[r2SCAN+rVV10] tetragonal (P42/nmc) ZrO2 with Si on 12.5% of the cation sites, with the dopants filling adjacent cation planes in turn, normal to the polar phase's b axis, stress-free, Zr28Si4O64 cell (remark: not checked against measurements): mean optical permittivity = 4.93
[r2SCAN+rVV10] polar orthorhombic (Pca21) Hf0.5Zr0.5O2 with W on 6.25% of the cation sites and compensating vacancies on 3.12% of the cation sites, stress-free, one quasi-random Zr15Hf14W2O64 cell (remark: not checked against measurements): mean optical permittivity = 5.00
[r2SCAN] monoclinic P21/c ZrO2 co-doped with La (6.25%) and Ta (6.25%) on the cation sublattice, stress-free, one quasi-random Zr28La2Ta2O64 cell (remark: not checked against measurements): mean optical permittivity = 4.87
[HSE06] P21/c ZrO2 with 3.12% of the cations replaced by Co, charge-balanced by O vacancies at 1.56% site concentration, stress-free, one quasi-random Zr31CoO63 cell (remark: not checked against measurements): mean optical permittivity = 4.48
[LDA] P21/c Hf0.5Zr0.5O2 with 12.5% of the cations replaced by Sm, charge-balanced by O vacancies at 3.12% site concentration, stress-free, one quasi-random Hf14Zr14Sm4O62 cell (remark: not checked against measurements): mean optical permittivity = 5.02
[r2SCAN+rVV10] polar orthorhombic (Pca21) HfO2 with Gd on 12.5% of the cation sites and Ta on 12.5% of the cation sites, stress-free, one quasi-random Hf24Gd4Ta4O64 cell (remark: not checked against measurements): mean optical permittivity = 4.81
[PBEsol] tetragonal (P42/nmc) Hf0.5Zr0.5O2 with Co on 6.25% of the cation sites and compensating vacancies on 3.12% of the O sites, stress-free, one quasi-random Hf15Zr15Co2O62 cell (remark: not checked against measurements): mean optical permittivity = 5.39
[r2SCAN] polar Pca2₁ phase of HfO2 with 6.25 cat.% B and compensating vacancies on 1.56% of O sites, stress-free, one quasi-random Hf30B2O63 cell (remark: not checked against measurements): mean optical permittivity = 4.55
[PBEsol] tetragonal P42/nmc ZrO2 co-doped with La on 6.25% of cation sites and H on 3.12% of anion sites, stress-free, one quasi-random Zr30La2O62H2 cell (remark: not checked against measurements): mean optical permittivity = 5.58
[HSE06] HfO2:Sn (25 cat%) in the monoclinic P21/c phase, stress-free, one quasi-random Hf24Sn8O64 cell (remark: not checked against measurements): mean optical permittivity = 4.22
[LDA] P21/c HfO2 with 3.12% of the cations replaced by Ni, charge-balanced by O vacancies at 1.56% site concentration, stress-free, one quasi-random Hf31NiO63 cell (remark: not checked against measurements; the gap is narrow, which makes responses unsure): mean optical permittivity = 5.03
[r2SCAN+rVV10] polar Pca2₁ phase of HfO2 with 3.12 cat.% Mn and compensating vacancies on 1.56% of O sites, stress-free, one quasi-random Hf31MnO63 cell (remark: not checked against measurements): mean optical permittivity = 4.72